Calculated properties

r2SCAN run on Y₂Mo₃Si₄ (P2₁/c), neutral Si monovacancy, 4e (0.41, 0.55, 0.63), Si-rich environment finished: formation energy = 2.96 eV
r2SCAN+U run on Ni2SiO4 (Pnma), neutral Ni vacancy, site 4a at 0 0 0, Ni-rich finished: formation energy = 4.69 eV